| compound | space group | case | theory | remark | ⁶⁷Zn Fermi contact parameter a [MHz] | ⁶⁷Zn anisotropic hyperfine constant b (A∥ = a + 2b) [MHz] |
|---|---|---|---|---|---|---|
| wurtzite ZnO | P63mc | Sn on Zn's site next to a vacancy of Zn, charge +1, spin 1/2, about C1 symmetry, nucleus: Zn with 4 O at 1.97 to 1.98 Å, 3.55 Å from the atom with the most spin | PBEsol on HSE06 geometries | the isotropic part lacks core polarization | -3.64 | -0.59 |
| InGaZnO4 | P2/m | N on O's site next to a vacancy of O, Ga and Zn ordered in rows, charge 0, spin 1/2, on the O site with 2 Ga and 2 Zn at a mean 1.99 Å and the O site with 2 Ga and 2 Zn at a mean 2.03 Å, about C1 symmetry, nucleus: Zn with 4 O at 1.96 to 2.17 Å, 3.32 Å from the atom with the most spin | DD-PBE0 on HSE06 geometries | this charge is never the stable one; the isotropic part lacks core polarization | 87.5 | 4.48 |